DFT results

Within PBEsol, GaN (wurtzite), Sc content 16.7% of all cation sites, adjacent basal planes filled in turn by Sc (mechanically free, Ga40Sc8N48 cell, homogeneous polarity inversion along the layered hexagonal pathway) (remark: not checked against measurements) is found to have a ferroelectric switching barrier of 340.9 meV per formula unit and an energy of the switched state relative to the initial state, with the dopant sites unchanged of 0.1 meV per formula unit.

Within HSE06 on r2SCAN+rVV10 geometries, In-doped wurtzite Ga0.75Sc0.25N with In on 8.33% of cation sites (zero stress, one Ga32Sc12In4N48 SQS supercell, coherent switching path through the planar layered-hexagonal structure) (remark: not checked against measurements) is found to have a ferroelectric switching barrier of 269.5 meV per formula unit.

Within r2SCAN+rVV10, polar orthorhombic (Pca21) ZrO2 with Ca on 3.12% of the cation sites and compensating vacancies on 1.56% of the O sites ((001) film at 0% biaxial strain, one quasi-random Zr31CaO63 cell, uniform polarization reversal through the tetragonal structure) (remark: not checked against measurements) is found to have a ferroelectric switching barrier of 32.8 meV per formula unit, an energy of the switched state relative to the initial state, with the dopant sites unchanged of 14.2 meV per formula unit and a ½ΔP on switching, c-axis component of 48.6 μC cm⁻².

Within r²SCAN, Ga- and Nb-codoped o-HfO2 (Pca2₁), Ga at 12.5% and Nb at 12.5% of the cation sublattice (all stresses relaxed to zero, one SQS model Hf24Ga4Nb4O64, homogeneous (not domain-wall) switching with polar and spacer layers swapped) (remark: not checked against measurements) is found to have a ferroelectric switching barrier of 12.2 meV per formula unit, an energy of the switched state relative to the initial state, with the dopant sites unchanged of 9.7 meV per formula unit and a ½ΔP on switching, c-axis component of 35.4 μC cm⁻².

Within r²SCAN, Hf0.5Zr0.5O2 in the polar orthorhombic Pca2_1 structure with Sc replacing 6.25% of the cations and O vacancies on 1.56% (compensating) and 1.56% (uncompensated) of the O sites (cell relaxed to zero stress, single Hf15Zr15Sc2O62 SQS, all units switched together via the tetragonal structure) (remark: not checked against measurements) is found to have a ferroelectric switching barrier of 42.4 meV per formula unit, an energy of the switched state relative to the initial state, with the dopant sites unchanged of 4.6 meV per formula unit and a ½ΔP on switching, c-axis component of 47.6 μC cm⁻².

Pca2₁ Hf0.5Zr0.5O2 with 6.25% Mn on cation sites, compensated by vacancies on 3.12% of O sites (zero pressure, single Hf15Zr15Mn2O62 SQS realization, uniform (no nucleation or domain walls) switching via Pbcm with through-plane O displacement past the cations) was studied in r²SCAN (remark: not checked against measurements), where its ferroelectric switching barrier equals 148.2 meV per formula unit, its energy of the switched state relative to the initial state, with the dopant sites unchanged equals 1.6 meV per formula unit and its ½ΔP on switching, c-axis component equals 65.5 μC cm⁻².

Within HSE06 on r2SCAN+rVV10 geometries, Pca2₁ Hf0.5Zr0.5O2 with 3.12% Ca on cation sites, compensated by vacancies on 1.56% of O sites (film orientation (001), biaxial strain +2%, one Zr16Hf15CaO63 SQS, switching path: uniform, via tetragonal) (remark: not checked against measurements; the tetragonal structure is no minimum here, so the path may pass by others) is found to have a ferroelectric switching barrier of 49.6 meV per formula unit.

polar orthorhombic (Pca21) ZrO2 with Sc on 6.25% of the cation sites and compensating vacancies on 1.56% of the O sites ((111) film at -1% biaxial strain, one quasi-random Zr30Sc2O63 cell, uniform polarization reversal with oxygen crossing the cation planes, through Pbcm) was studied in LDA (remark: not checked against measurements), where its ferroelectric switching barrier equals 130.7 meV per formula unit, its energy of the switched state relative to the initial state, with the dopant sites unchanged equals 4.2 meV per formula unit and its ½ΔP on switching, c-axis component equals 65.8 μC cm⁻².